Simulation summary

* amorphous InGaZnO4 of low density (5.24 g/cm³), In atom (bonded to 5 O; 2.74 Å from the defect) at interstitial H (charge +1; as a hydroxyl; nearest metals Zn at 2.5 Å, In at 2.7 Å, Ga at 3.2 Å, Ga at 3.4 Å and Zn at 3.5 Å): LAK on r2SCAN geometries (remark: such values missed their lab check, which had only other elements; a learned potential made the glass) ¹¹⁵In quadrupole coupling C_Q (eQV_zz/h) 291 MHz
* amorphous Al2O3 with 7.2 OH per nm², Ga atom (bonded to 3 C, and to O of the surface) of intact adsorbed GaEt3, coverage 0.90 per nm²: PBEsol ΔSCF on r2SCAN+rVV10 geometries (remark: not checked against measurements; one small patch, and a learned potential made the glass; the surface is metastable, as it has a lower form) core-level Ga 2p3/2 binding-energy shift (relative to Ga bonded to 3 C in gaseous GaEt3) -1.80 eV
* gallium monoarsenide (GaAs) [F-43m], pure-edge Lomer dislocation with b = a/2⟨110⟩, Burgers vector 1/2⟨110⟩, line along ⟨110⟩, glide plane (001), core structure: 5/7 ring, dipole array with cores 20 Å apart: HSE06 on r2SCAN geometries (remark: not checked against measurements; the crystal between the cell's cores is strongly sheared) total dislocation energy per unit length, core plus elastic, averaged over the As and Ga cores 1.050 eV/Å
* Ge_Sn point defect in suspended monolayer 1T-SnSe2: r2SCAN+rVV10 (remark: the carrier is lower when delocalised; one charge is never the lowest in HSE06 (negative U); such values missed their lab check) charge-state transition level (2+/+) referenced to the VBM 0.16 eV, charge-state transition level (2+/+) under the CBM 0.95 eV, absolute (+2/+1) transition level (vacuum level = 0) -6.18 eV
* adsorbed H2S on bare Rh(111), coverage 1.01 per nm², reacted: split into S (on Rh) and 2 × H (on Rh), 2 S-H bonds opened: RPBE (remark: the same calculation in r2SCAN+rVV10 missed its lab check; other products may be lower) E_ads for reactive adsorption from the gas phase (negative if exothermic) -2.59 eV
* Cl substituting for Co at the B20 CoSi(001)/N-terminated TiN(111) coincidence interface, solute coverage 1 atom per 1.15 nm², 6:15 coincidence cell, 0° rotation, TiN strained 1.5% and -2.4%: r2SCAN meta-GGA (remark: not checked against measurements; an idealized interface, with no sites tried inside the TiN; may not be fully relaxed; the host has moments that may be an artifact; the interface was relaxed in a higher electronic state; the solute relaxes over 1 Å off that site) solute segregation energy to the energetically preferred site from a substitutional site in bulk CoSi (negative if bound) -4.50 eV
* α2-Au3Zn, r²SCAN geometry, cell setting with c < b < a: DFT (PBEsol) product of bulk resistivity and electron mean free path for current along a, with constant mean free path 23.3 ×10⁻¹⁶ Ω m², ρλ along the b axis at constant λ 17.9 ×10⁻¹⁶ Ω m², ρ₀λ product along c (constant mean free path approximation) 18.9 ×10⁻¹⁶ Ω m², ρ0λ from the directionally averaged conductivity in the constant-mean-free-path approximation 19.8 ×10⁻¹⁶ Ω m²
* gaseous Zr(SH)2⁻, doublet, anion of: bis(sulfanyl)zirconium: ωB97X-D3(BJ) Zr–S distance (center to ligand) 2.443 Å, S–Zr–S interatomic angle 161 °
* bare monoclinic WO3(001), ordered monolayer of the phosphonic acid C10H6F17O3P (R-PO(OH)2 → RPO3H* + H*, R = 1H,1H,2H,2H-perfluorodecyl, H* on a surface anion), 3.69 molecules per nm², 2 per cell: rev-vdW-DF2 (remark: this kind of calculation missed its lab check; such changes were mostly too negative; protons moved, so the layer isn't quite the equation's product) surface-dipole contribution to the work function change on coating (vacuum-level step, no band bending) -0.15 eV
* m-Hf0.5Zr0.5O2 (001) slab in vacuum (P21/c, 6 cation layers), alternating Hf and Zr planes, 2 H2O adsorbed per 27 Å² cell on each surface: HSE06 on r2SCAN+rVV10 geometries (remark: not checked against measurements; sensitive to the arrangement of H) absolute vacuum-level difference between the two surfaces 0.25 eV, ΔIP vs. bare film (bulk VBM reference, mean of both surfaces) -1.35 eV
* In2O3 in the amorphous phase, O atom (bonded to 3 In; 3.70 Å from the defect) at interstitial H (charge -1; as H on metal; nearest metals In at 1.8 Å, In at 2.0 Å, In at 3.1 Å, In at 3.4 Å and In at 3.4 Å): r2SCAN meta-GGA (remark: not checked against measurements; a learned potential made the glass; usually not the lowest form at this charge; includes a lasting rearrangement of the glass; without the cell's charged background, about 0.2 eV higher per unit of positive charge; with the core hole its sign may differ) initial-state oxygen 1s core-electron binding energy minus its mean value in the film without defects -0.20 eV, initial-state ΔBE(O 1s) vs. the same atom without the defect -0.09 eV
* amorphous InGaZnO_x (In/Ga/Zn molar ratio 2/1/2), O atom (bonded to 1 In and 2 Ga; 2.96 Å from the defect) at an O vacancy holding one H (charge -1; as H on metal; the missing O was bonded to 1 In, 1 Ga and 1 Zn; nearest metals Ga at 1.9 Å, Zn at 1.9 Å, In at 2.2 Å, In at 3.5 Å and Ga at 3.5 Å): LAK on r2SCAN geometries (remark: such values missed their lab check; a learned potential made the glass; it may ionize in a larger cell; metals trap two of the electrons, and in HSE06 such forms are almost never as stable as charge +1) NQCC C_Q for ¹⁷O -3.27 MHz
* gaseous PCl2(OSiMe3), name: dichloro(trimethylsiloxy)phosphine: binary-encounter-Bethe (BEB) theory on Hartree-Fock orbitals with an ωB97M-V threshold (remark: not checked against measurements) peak electron-impact TICS 21.4 Å², incident electron energy at maximum ionization cross section 74 eV
* Zr4Al3 [P6/mmm]: r2SCAN meta-GGA (remark: not checked against measurements) electron-phonon coupling constant λ 0.300, λtr (∥ a) 0.296, transport electron-phonon coupling constant λtr along c 0.336, ω_log 19.9 meV
* aqueous acid attack by H3O⁺ on cluster-modeled GaAs (Ga(OH)2(H2O)-AsH2) with hydrolytic Ga-As bond rupture, no further explicit waters, etchant at 1 mol/L, hydrolysis: ωB97M-V/C-PCM//B3LYP-D4 (remark: this method missed its lab check; the metal has fewer neighbors than in many solids, so may react far more easily than its film; the metal may hold too few waters; with so few waters the separated reactants lie too high, so the etchant seems too reactive; ωB97M-V's barriers on metals are below measured ones) Gibbs free energy barrier at 25 °C (largest rise from the reactants or any preceding minimum) 91.3 kJ mol⁻¹, log10 of the Eyring rate constant per bond (s⁻¹) at 25 °C and 1 M etchant -3.2
* gaseous IrCl3: r2SCAN-D4//PBE0-D3(BJ) singlet–triplet energy difference E(S) − E(T) 18.8 kJ mol⁻¹